| Crystal | Symmetry | Theory | Isochoric specific heat capacity (298 K) [J/g·K] |
|---|---|---|---|
| Ba2BiInS5 | Cmc2_1 | r2SCAN+rVV10 | 0.279 |
| AgSc5S8 | F-43m | r2SCAN | 0.535 |
| LaBS3 | P21/m | r2SCAN | 0.416 |
| akimotoite (MgSiO3) | - | r2SCAN | 0.777 |
| Cs2PdSb2 | Cmcm | r2SCAN+rVV10 | 0.199 |
| Sr2LaTaN4 | Pmn2_1 | r2SCAN | 0.294 |
| ordered Sr0.5Ca0.5F2 | R-3m | r2SCAN | 0.654 |
| AgMn2InTe4 | I-42m | r2SCAN+rVV10 | 0.229 |